Hf2Nb2CN3 (P-3m1, No. 164) was studied in HSE06 hybrid DFT, where its elastic tensor component C33 equals 647.3 GPa, its elastic tensor component C44 equals 132.2 GPa, its Poisson's ratio νH in the Hill approximation equals 0.253, its longitudinal wave velocity of the polycrystalline aggregate equals 6.939 km s⁻¹, its transverse wave speed cT in a polycrystalline solid equals 3.993 km s⁻¹ and its Debye temperature from elastic wave velocities equals 590.0 K.
BaMgCu (P4/nmm) (on the lattice of BaMgAu) was studied in WC (remark: doubtful: it relaxed to a cell whose proportions differ from the given one's by over 8%), where its theoretical bandgap equals 0.00 eV.
CsRbNa2S2 (P4mm, No. 99) was studied in M06-SX, where its theoretical smallest direct gap equals 3.365 eV and its orientationally averaged effective hole mass (harmonic average) equals 1.217 m0.
W4SeS3Te4 (Cm) was studied in SOGGA (remark: doubtful: it includes the strain energy of another functional's geometry), where its mixing energy relative to WSeTe and WSTe in the Pm structure equals 2.039 meV atom⁻¹.
HfPtNi2 (P4/mmm, No. 123) (same cell size and shape as HfPtPd2) was studied in DFT-LDA, where its net magnetic moment μ equals 0.00 μB/atom.
BaCaLi2P2 (P-3m1, No. 164) was studied in DFT (PBEsol), where its V/N equals 21.3 Å3/atom.
Sr2TeI2 (P-3m1) was studied in DFT-LDA, where its average electron effective mass equals 0.45 m0.
Within SevenNet-l3i5 (machine-learned potential), Cr6PdPtN2 (Fm-3m, No. 225) ([001], [110] shear strain component = +6.75%) is found to have an E_strain of 9.053 meV atom⁻¹ and a shear stress of 3.789 GPa.